Computed values

At the PBE+U level, V₂SiO₄ (#227) shows a volume of 10 Å³ per atom.

According to r2SCANh, stannite-type CuZn₂InSe₄ has a volume of 24 Å³ per atom.

According to DFT-r2SCAN, KGdRu₄P₄ (#123) has a volume of 18 Å³ per atom.

At the DFT-r2SCAN level, TiMnSi (#189) shows a volume of 14 Å³ per atom.